First-principles data

formula	symmetry	case	functional	zone efficiency of a planar lens at 532 nm [%]
ordered Mg$_{0.75}$Hg$_{0.25}$Se	P$\bar{4}$3m, No. 215	-	Meep, on r2SCAN+rVV10 with the gap of HSE06	61.6
Rb$_2$GeS$_3$	C2/m, No. 12	-	Meep, on r2SCAN with the gap of HSE06	24.7
CaTeO$_3$	P2$_1$, No. 4	-	Meep, on r2SCAN with the gap of HSE06	18.9
CaBi$_2$O(BO$_3$)$_2$	P6$_3$/m, No. 176	-	Meep, on r2SCAN+rVV10 with the gap of HSE06	39.9
corundum-type Mg$_4$Ta$_2$O$_9$	P$\bar{3}$c1, No. 165	-	Meep, on r2SCAN with the gap of HSE06	21.7
Cu$_2$GeTeS$_2$	Imm2, No. 44	-	Meep, on r2SCAN+rVV10 with the gap of HSE06	10.1
Ba$_2$ZnTeO$_6$	Fm$\bar{3}$m, No. 225	gap: own, wavelength: 532, pitch: 239, height: 266	Meep, on r2SCAN	30.1
Ag$_2$GeTeS$_2$	Cmc2$_1$, No. 36	-	Meep, on r2SCAN+rVV10 with the gap of HSE06	10